Computed values

## C27H29NO6S [P1]
r²SCAN+rVV10 results
ratio of bulk modulus to shear modulus: 2.55
v_l: 3.69 km/s
transverse sound velocity: 1.87 km/s
average sound velocity: 2.10 km/s
Debye temperature T_D: 301 K
minimum phonon thermal conductivity: 0.96 W/(m·K)